{"compound": "amorphous oxide of In and Zn in the atomic ratio 2:1", "system": "O atom (neighbours In at 2.13 Å (which has 4 O), In at 2.14 Å (5 O), In at 2.19 Å (6 O), In at 2.23 Å (6 O); 3.53 Å from the defect) at an O vacancy holding one H (charge 0; as H on metal; the missing O was bonded to 2 In and 1 Zn; nearest metals In at 2.1 Å, In at 2.2 Å, Zn at 2.8 Å, In at 3.5 Å and Zn at 3.7 Å)", "method": "LAK on r²SCAN geometries", "remark": "not checked against measurements; a learned potential made the glass; it may ionize in a larger cell; this form is never the stable one in HSE06", "isotropic hyperfine interaction constant of the ¹⁷O nucleus [MHz]": -55.0, "¹⁷O hyperfine principal value (smallest in magnitude) [MHz]": -44.5, "intermediate-magnitude principal component of the oxygen-17 hyperfine interaction [MHz]": -44.9, "¹⁷O hyperfine tensor eigenvalue of greatest magnitude [MHz]": -75.6}
{"compound": "amorphous 1:4:1 indium-gallium-zinc oxide", "system": "O atom (neighbours Ga at 1.87 Å (which has 4 O), Ga at 1.92 Å (4 O), In at 2.19 Å (5 O); 2.87 Å from the defect) at an O vacancy (charge +1; the missing O was bonded to 3 Ga; nearest metals Ga at 1.8 Å, Ga at 2.1 Å, Ga at 3.0 Å, Zn at 3.1 Å and Ga at 3.5 Å)", "method": "HSE06 on r²SCAN geometries", "remark": "not checked against measurements; a learned potential made the glass; this form is never the stable one in HSE06", "isotropic hyperfine interaction constant of the ¹⁷O nucleus [MHz]": -62.0, "¹⁷O hyperfine principal value (smallest in magnitude) [MHz]": -55.0, "intermediate-magnitude principal component of the oxygen-17 hyperfine interaction [MHz]": -55.3, "¹⁷O hyperfine tensor eigenvalue of greatest magnitude [MHz]": -75.7}
{"compound": "amorphous 1:2:1 indium-gallium-zinc oxide", "system": "O atom (neighbours Ga at 1.84 Å (which has 3 O), Ga at 1.88 Å (5 O), Zn at 2.01 Å (4 O), Zn at 2.49 Å (5 O); 4.88 Å from the defect) at an O vacancy holding one H (charge 0; as H on metal; the missing O was bonded to 1 In and 2 Ga; nearest metals Ga at 1.8 Å, Ga at 2.3 Å, Ga at 3.1 Å, In at 3.4 Å and Ga at 3.5 Å)", "method": "HSE06 on r²SCAN geometries", "remark": "not checked against measurements; a learned potential made the glass; this form is never the stable one in HSE06", "isotropic hyperfine interaction constant of the ¹⁷O nucleus [MHz]": -82.0, "¹⁷O hyperfine principal value (smallest in magnitude) [MHz]": -67.0, "intermediate-magnitude principal component of the oxygen-17 hyperfine interaction [MHz]": -67.0, "¹⁷O hyperfine tensor eigenvalue of greatest magnitude [MHz]": -111}